r²SCAN+rVV10 gives a 5-atom Pd nanocluster on the CH3-capped Si(111) surface, one CH3 per top Si atom (remark: this method missed its lab check; reactions weren't searched for, so a lower one may exist) an energy of the surface-bond-breaking configuration relative to the lowest-energy intact configuration of -0.76 eV.